Task: estimate the r2SCAN+rVV10 result for Rb2Te in P63/mmc.
Answer: computed minimum direct band gap with spin-orbit coupling 1.93 eV

Task: estimate the r2SCAN+rVV10 result for Na2Sn(OH)6 in R-3.
Answer: computed minimum direct band gap with spin-orbit coupling 4.38 eV